Simulation summary

amorphous ternary oxide containing gallium and zinc in a mole ratio of 5 to 1, O atom (bonded to 2 Ga and 1 Zn; 3.88 Å from the defect) at an O vacancy with one H 2.4 Å away (charge -1; as H on metal; the missing O was bonded to 3 Ga; the metals nearest to the vacant site are Ga at 1.5 Å, Ga at 1.7 Å, Ga at 2.1 Å, Ga at 3.1 Å and Zn at 3.4 Å) by LAK on r²SCAN geometries (remark: such values missed their lab check; a learned potential made the glass; metals trap two of the electrons) => oxygen-17 quadrupolar coupling C_Q 5.39 MHz
second transition state in the aqueous oxidation of the Ge-Si bond of GeH3-SiH3 (a cluster model of SiGe) by H2O2 with NH3, 3 further explicit waters, etchant at 1 mol/L, its parts already together, multistep oxidation; at this point: Ge-O forms, Ge-Si breaks, O-O breaks and H transfer by B3LYP-D4/C-PCM => internuclear distance of the scissile Ge–Si bond to the leaving group 2.575 Å, imaginary frequency magnitude 374 1/cm, interatomic distance r(Ge-O) for the developing bond 2.699 Å, ∠(forming bond, bond to LG) 39 degrees
α-cristobalite SiO2(101) slab with 4.9 single Si–OH groups per square nanometer of surface, reaction O-InMe2* + glycol → O-InMe(OCH2CH2OH)* + CH4 (co-reactant's ligand exchange; following O-H* + InMe3 → O-InMe2* + CH4; the grafted In is bonded to one O and one OH of the surface), 1.63 nm² cell by rev-vdW-DF2//r²SCAN+rVV10 (remark: not checked against measurements) => E(separated products) − E(separated reactants) -0.92 eV, ΔE_rxn (separated reactants → separated products, best site found) -1.33 eV, reaction energy ΔE from non-interacting reactants to adsorbed products, desorption not included -1.11 eV, desorption energy E_des of the gaseous product 0.19 eV
single silver adatom at the B-type step edge, with its triangular microfacet, on platinum (111) by RPBE (remark: the same calculation in r2SCAN+rVV10 missed its lab check on metal adatoms; the program warned about an electronic state) => adatom adsorption energy at the lower step edge, referenced to the isolated atom (negative if bound) -2.332 eV
extra H₂O molecule, whole or dissociated into two OH groups, in amorphous In-Ga oxide (In:Ga = 3:1), charge 0, as two hydroxyls, with O bonded to In at 2.06 Å, In at 2.16 Å, and O bonded to In at 2.17 Å, In at 2.21 Å by r2SCAN meta-GGA (remark: a learned potential made the glass) => maximum harmonic wavenumber ν̃_max of the defect atoms, host held fixed 3471 1/cm, average Bader effective charge of the O in question -1.29 e
V_Ga + 2 H near the Al2O3/GaN(0001) interface, 0.8 Å into the GaN from interface 1, the Ga face, (0001), of GaN against Al2O3 by HISS (remark: one site in one model; a broken-symmetry spin state; not checked against measurements) => binding energy of 2 H relative to free atoms (positive = bound), in charge state 0 before and after 9.65 eV
SiH2Cl2(ads) → SiH2Cl(ads) + Cl(ads) on C54 TiSi2(111) (Si termination, CH3CH(CH3)O precoverage 4.4 nm⁻²), 1.36 nm² cell by harmonic transition-state theory on RPBE//rev-vdW-DF2 (remark: the surface itself rearranges; the layer rearranges into a higher form than its reference, and a lower one may exist; the layer has a lower arrangement that the search missed; counts from the reactant's rearranged layer; the top may be too high, as its layer is in a higher form than the reactant's; the search may have missed a lower arrangement of the layer; getting through the layer probably has a higher barrier) => lg(k_rev/s⁻¹) at 300 °C, site-normalised, unit coverages 8.9
B1 PbS, Mo dopant on a Pb site, with the pure elements as reservoirs by rev-vdW-DF2 with HSE06 band edges (remark: not checked against measurements) => defect formation energy at mid-gap 1.51 eV, thermodynamically stable charge state at EF = E_VBM + Eg/2 1 e
amorphous ternary oxide containing indium and zinc in a mole ratio of 2 to 1, O atom (bonded to 3 In; to 4 In without the defect; 2.00 Å from the defect) at an O vacancy (charge +2; the missing O was bonded to 3 In; nearest metals In at 2.0 Å, In at 2.0 Å, In at 2.2 Å, In at 3.4 Å and In at 3.4 Å) by r2SCAN meta-GGA (remark: such values missed their lab check; a learned potential made the glass) => oxygen-17 quadrupolar coupling C_Q 4.57 MHz, electric field gradient asymmetry parameter 0.36
SiO2 on 4H-SiC(0001) and (000-1), added Cl atom (bonded to 1 C at 1.77 Å; 0.8 Å into the amorphous SiO2 from the interface at the C face (000-1) of 4H-SiC) at a C dangling bond (backed by three Si) with added Cl (charge 0; 0.1 Å into the 4H-SiC from the interface at the C face (000-1) of 4H-SiC) in a stack by r²SCAN ΔSCF on HSE06 geometries (remark: atoms' shifts narrowly missed their lab check; one small model of the interface) => Cl 2p3/2 BE (vs. 4H-SiC VBM, calibrated to one measured line) 198.41 eV
theta-Al2O3 [C2/m], Hf on Al's site next to a vacancy of Al, charge -1, spin 1/2, on the Al site with 4 O at a mean 1.77 Å and the Al site with 6 O at a mean 1.93 Å, about Cs symmetry, nucleus: Hf with 6 O at 1.98 to 2.17 Å, part of the defect, 6.58 Å from the atom with the most spin by r²SCAN on HSE06 geometries (remark: the isotropic part lacks core polarization) => Hf-177 isotropic HFCC -0.03 MHz, ¹⁷⁷Hf dipolar HFC A_dip (A∥ = A_iso + 2A_dip) 0.01 MHz
amorphous In-Ga-Zn-O (In:Ga:Zn = 3:2:1), H atom (neighbours Ga at 1.58 Å (which has 3 O), In at 2.22 Å (5 O); nearest O at 2.62 and 2.65 Å; H at 2.17 Å) at an O vacancy holding two H (charge 0; as two H on metals; the missing O was bonded to 2 In and 1 Ga; nearest metals Ga at 2.0 Å, In at 2.0 Å, In at 2.2 Å, Ga at 3.2 Å and Ga at 3.4 Å) by r2SCAN meta-GGA (remark: such values missed their lab check, which had only other elements; a learned potential made the glass) => C_Q(²H) 0.066 MHz, electric field gradient asymmetry parameter 0.26
amorphous In-Ga-Zn oxide (In:Ga:Zn = 1:1:2), O atom (bonded to 1 In, 1 Ga and 2 Zn; 2.64 Å from the defect) at an O vacancy holding one H (charge -1; as H on metal; the missing O was bonded to 2 In and 2 Zn; nearest metals Zn at 1.7 Å, Zn at 2.0 Å, In at 2.1 Å, In at 2.1 Å and In at 3.1 Å) by HSE06 on r²SCAN geometries (remark: such values missed their lab check; a learned potential made the glass; it may ionize in a larger cell; metals trap two of the electrons, and in HSE06 such forms are almost never as stable as charge +1) => oxygen-17 quadrupolar coupling C_Q -3.95 MHz
substitutional Co on Si sites at the (114)[1-10] symmetric tilt grain boundary of C11b-MoSi2, one solute atom per 0.81 nm² by RPBE (remark: not checked against measurements; the fracture surfaces are metastable) => Rice-Wang change in cleavage work per impurity atom (negative when embrittling), impurity at its minimum-energy site on either cleaved surface 1.42 eV
reaction Ni(tmeda)Cl2* → Ni(CH3N(CH2)CH2CH2N(CH3)CH3)Cl2* + H* on Ni/Si-terminated NiSi(111) precovered with 3.9 I per nm², 1.54 nm² cell, tmeda: tetramethylethylenediamine by rev-vdW-DF2 (remark: this method missed its lab check on clean surfaces' barriers; the barrier may be too high, as the path starts above the reactants' lowest state; the barrier may be too low, as DFT didn't follow the whole path) => forward activation barrier from the adsorbed reactant 1.85 eV
hexagonal La2O3, C dopant on an O site, net spin 1 μB at charge +1 and 2 μB at charge 0, in a metastable form at charge +1 by DD-r²SCAN (remark: one charge is never the lowest (negative U); a lower electronic state was found) => trap level Et − Ev (1+/0) 2.30 eV, trap depth Ec − Et (1+/0) 3.73 eV
3C-SiC [#216], B dopant on a C site, net spin 1 μB at charge 0 and 0 μB at charge -1 by HSE06 hybrid DFT (remark: the carrier changes its orbital on the way; such barriers missed their lab check, and real ones can be far lower) => classical barrier to electron trapping by the defect in charge state 0, from configuration-coordinate curves 0.61 eV, Marcus electron-capture barrier, q = 0 0.88 eV, ΔEb for h⁺ capture (Marcus), initial charge state -1 0.05 eV
α-quartz GeO2 [#152], Hf dopant on a Ge site, charge +1, spin 1/2, about C1 symmetry, nucleus: Ge with 4 O at 1.72 to 1.74 Å, 4.33 Å from the atom with the most spin by PBEsol on HSE06 geometries (remark: the isotropic part lacks core polarization) => ⁷³Ge isotropic HF parameter a 2.31 MHz, uniaxial part (A∥ − A_iso)/2 of the Ge-73 hyperfine tensor -0.03 MHz
Ni(CH2CHCH2)2* → Ni(CH2CHCH2)(CH2CCH2)* + H* over Ni-terminated δ-Ni2Si(100) (axes b < a < c) in the presence of 13.4 Si per nm², 1.05 nm² cell by r²SCAN+rVV10//rev-vdW-DF2 (remark: the same calculation in rev-vdW-DF2 missed its lab check on clean surfaces' barriers; the barrier may be far too high, as the path may not begin at the reactant's lowest pose; the surface itself rearranges; the clean surface was searched harder than the layer; DFT didn't follow the whole path; it binds differently on the clean surface) => ΔEa,app (covered − clean), with gas-phase reference states 0.82 eV
monoclinic Ga2O3, Mg dopant on a Ga site paired with a S dopant on an O site, charge +3, at a 6-fold site of Ga and a 3-fold site of O, C1 symmetry, local vibrational mode: the highest of 2, mainly a stretch of O-S by PBEsol at r²SCAN's lattice (remark: its lab check passed, but had no case like this; may lie within the host's longitudinal optical band) => harmonic wavenumber ν̃ 829 1/cm
amorphous In2O3, mean spectrum of 56 random O atoms, defect-free, 1 eV broadening, energy scale calibrated to ZnO's measured peak by LAK with a full core hole on r²SCAN geometries (remark: not checked against measurements; a learned potential made the glass) => O K-edge σ_abs at peak 1 of 2 0.99 Mb, X-ray absorption cross-section σ at the 2nd of 2 O K-edge peaks 0.68 Mb
the reaction SiH2I2* → SiHI2* + H* on Si-terminated IrSi(011) (axes b < a < c) precovered with 4.4 PF3 per nm², 1.57 nm² cell by RPBE//rev-vdW-DF2 (remark: the barrier may be too low, as DFT didn't follow the whole path) => Ea,app (from the gas-phase reactant) 2.66 eV
amorphous In-Ga-Zn oxide (In:Ga:Zn = 4:2:3), O atom (bonded to 1 In, 1 Ga and 1 Zn; 3.03 Å from the defect) at interstitial H (charge -1; as a hydroxyl; nearest metals Zn at 2.4 Å, In at 2.7 Å, In at 2.8 Å, In at 2.8 Å and Ga at 3.4 Å) by HSE06 on r²SCAN geometries (remark: such values missed their lab check; a learned potential made the glass; it may ionize in a larger cell; metals trap two of the electrons, and in HSE06 such forms are almost never as stable as charge +1; includes a lasting rearrangement of the glass) => oxygen-17 quadrupolar coupling C_Q 3.16 MHz
amorphous HfO2 with 6.7 F per nm², C atom (bonded to 2 H, O and C) of intact adsorbed EtOH, coverage 0.84 per nm² by r²SCAN+rVV10 (remark: one small patch, and a learned potential made the glass; the surface is metastable, as it has a lower form; a bond of the surface opens) => carbon–hydrogen bond length 1.09 Å, carbon–oxygen bond length 1.45 Å, carbon–carbon bond length 1.51 Å, vertical distance above the highest heavy atom of the adsorbate-free surface 0.5 Å